Simulation summary

formula & space group & system & method & remark & E$_{surf}$ [J/m²] & experiment \\
\hline
orthorhombic Ta$_3$As$_2$P & Imm2 & (010) surface plane, 5.1 Å thick layer & PBEsol & - & 2.88 & - \\
wurtzite CdTe & P63mc & (10-10) surface, 11.9 Å film & PET-OMAD-S (machine-learned potential) & - & 0.23 & - \\
monoclinic Al$_3$Cu$_2$Ag & P2/m & (110) surface plane, 7.1 Å thick layer & PET-OMAD-S (machine-learned potential) & - & 0.98 & - \\
rhombohedral Ga$_2$In$_3$P$_2$As$_3$ & R3m & (11$\bar{2}$0) surface plane, 8.3 Å thick layer & PET-OMAD-S (machine-learned potential) & - & 0.60 & - \\
WMo2 & Fmmm & (001) surface, 13.5 Å film & EAM (force field) & - & 2.06 & - \\
orthorhombic PtCoGeSi & Pmc2$_1$ & (010) surface plane, 12.1 Å thick layer & optB88-vdW & doubtful: it includes the strain energy of another functional's geometry & 1.88 & - \\
monoclinic ScTaGa$_2$Si$_2$ & C2 & (100) slab, film thickness 8.9 Å & PBE & - & 1.07 & - \\
orthorhombic CuAgS & Cmcm & (010) surface plane, 3.4 Å thick layer & PBE & - & 0.17 & - \\
tetragonal NiPt$_2$Fe & P4/mmm & (110) surface plane, 3.8 Å thick layer & PBE & - & 2.04 & - \\
Pt2Mo-type Ni$_2$V & - & (001) surface plane, 11.3 Å thick layer & PET-OMat-S (machine-learned potential) & - & 2.52 & - \\
tetragonal PVO$_4$ & I$\bar{4}$ & (100) surface plane, 10.5 Å thick layer & PET-OMat-S (machine-learned potential) & - & 0.62 & - \\
hcp Ag & P63/mmc & (10-10) surface, 4.9 Å film & WC & doubtful: it includes the strain energy of another functional's geometry & 1.00 & Ag (Fm-3m): mean surface energy 1.14 J/m² \\
Hf2TiN3 & Immm & (010) surface, 4.5 Å film & PBE & - & 1.46 & - \\
wurtzite ZnTe & P63mc & (11-20) surface, 12.8 Å film & PBEsol & - & 0.30 & ZnTe (F-43m): surface energy 0.56 J/m² ((110) face, fracture energy, fracture experiments) \\
chalcopyrite GaLiTe$_2$ & I$\bar{4}$2d & (110) surface plane, 6.8 Å thick layer & CHGNet 0.3.0 (machine-learned potential) & - & 0.18 & - \\
trigonal Pb$_3$C$_2$Ge & P3m1 & (11$\bar{2}$0) surface plane, 4.0 Å thick layer & r²SCAN & doubtful: it includes the strain energy of another functional's geometry & 0.62 & - \\
wurtzite GaP & P63mc & (11-20) surface, 7.7 Å film & PBEsol+D3(BJ) & - & 1.04 & GaP (F-43m): surface energy 2 J/m² (single crystal, (111) face, indentation bend fracture) \\
monoclinic ordered W$_{0.5}$Mo$_{0.5}$Si$_2$ & C2/m & (100) surface plane, 15.6 Å thick layer & PBEsol & - & 2.73 & - \\
monoclinic SnZnO$_3$ & C2/m & (001) surface plane, 6.0 Å thick layer & rigid-ion Morse (force field) & - & 1.07 & - \\
rock-salt GaN & Fm$\bar{3}$m & (001) surface plane, 10.6 Å thick layer & PBEsol & - & 1.06 & - \\
trigonal Ga$_2$AlIn$_3$P$_3$As$_3$ & P31m & (10$\bar{1}$0) surface plane, 6.2 Å thick layer & r²SCAN & doubtful: it includes the strain energy of another functional's geometry & 0.59 & - \\
NbW2MoSi8 & Cmmm & (010) surface, 7.9 Å film & PBEsol & - & 2.52 & - \\
cubic ZnAu$_3$ & Pm$\bar{3}$m & (111) surface plane, 4.6 Å thick layer & PBE & doubtful: it includes the strain energy of another functional's geometry & 0.55 & - \\
orthorhombic PtTiSiGe & Pmn2$_1$ & (100) surface plane, 7.3 Å thick layer & r²SCAN & doubtful: it includes the strain energy of another functional's geometry & 1.64 & - \\